rev-vdW-DF2 predicts that the reaction Ru(hfac)2(CO)2* → Ru(hfac)2(CO)* + CO* on Ru(0001) precovered with 15.7 Zn per nm² (1.59 nm² cell, hfac: hexafluoroacetylacetonate) has a Ru-C distance in the transition state (breaking bond) of 2.62 Å, a magnitude of the transition state's imaginary frequency (rigid slab) of 150 cm-1, a net Bader charge on the adsorbate in the transition state of -0.69 e and a zero-point correction to the forward barrier of -0.08 eV.
r2SCAN molecular dynamics predicts that the recoil ejection of CuCl from the surface of initially adsorbate-free Cu(100) slab with Cl added at an areal density of 1.0 nm⁻² (collective kick of the CuCl unit (shared ligands in) along the surface normal, outward, 8 Cu–Cu and 3 Cl–Cu bonds to the surface, Cu at −1.67 Å relative to the highest atom, 1.01 nm² cell, 0 K, one 5.193 eV trajectory) has a rise of the CuCl (at 16.71 fs) of 0.52 Å, a rise of the CuCl (at 34.89 fs) of 1.03 Å, a rise of the CuCl (at 54.19 fs) of 1.50 Å, a rise of the CuCl (at 80.81 fs) of 2.06 Å, a rise of the CuCl (at 107.09 fs) of 2.52 Å and a rise of the CuCl (at 142.27 fs) of 3.02 Å.